Computed values

formula, symmetry, case, theory, result
C3F6, P-1, P = 1 GPa, r2SCAN+D3(BJ), min. optical phonon freq. at Γ (imag. as negative) 44.95 1/cm
HfNF, R-3m, -, PBEsol, min. optical phonon freq. at Γ (imag. as negative) 115.7 1/cm; mean clamped-ion dielectric constant 5.499; isotropically averaged refractive index n(λ → ∞) 2.345; optical anisotropy Δn (ne − no) -0.307
NiV, I4_1/amd, -, MEAM (force field), min. optical phonon freq. at Γ (imag. as negative) 213.5 1/cm
NbNaO3, Pm-3m, P = 4 GPa, HSE06, min. optical phonon freq. at Γ (imag. as negative) -181.1 1/cm
NiRu3, Imm2, -, PBEsol, min. optical phonon freq. at Γ (imag. as negative) 145.8 1/cm
C5Cl2BrI2N, P21/c, -, r2SCAN+D3(BJ), min. optical phonon freq. at Γ (imag. as negative) 14.62 1/cm; mean clamped-ion dielectric constant 3.473; isotropically averaged refractive index n(λ → ∞) 1.863
Au5Ni4, C2/m, -, EAM (force field), min. optical phonon freq. at Γ (imag. as negative) 49.28 1/cm
Ag5Si, Amm2, -, PET-MAD-S 1.6 (machine-learned potential), min. optical phonon freq. at Γ (imag. as negative) 45.97 1/cm
SnUS, P4/nmm, -, PBEsol, min. optical phonon freq. at Γ (imag. as negative) 62.48 1/cm
In2Cu2Au2TiHf, I-4, -, MACE-MPA-0 (machine-learned potential), min. optical phonon freq. at Γ (imag. as negative) 31.18 1/cm
Pt2RhFe3, P3m1, -, MACE-MPA-0 (machine-learned potential), min. optical phonon freq. at Γ (imag. as negative) 29.96 1/cm
Ru7Mo6, R-3m, -, PBEsol, min. optical phonon freq. at Γ (imag. as negative) -60.67 1/cm
RuAsSe, P2_1, -, PBEsol, min. optical phonon freq. at Γ (imag. as negative) 114.7 1/cm
MgCr4, I4/m, -, PBEsol, min. optical phonon freq. at Γ (imag. as negative) 180.3 1/cm
Al5Fe6Mn, Cmmm, -, MACE-MPA-0 (machine-learned potential), min. optical phonon freq. at Γ (imag. as negative) 93.48 1/cm
Co3TaB2, P6/mmm, -, PET-OMat-S (machine-learned potential), min. optical phonon freq. at Γ (imag. as negative) 83.78 1/cm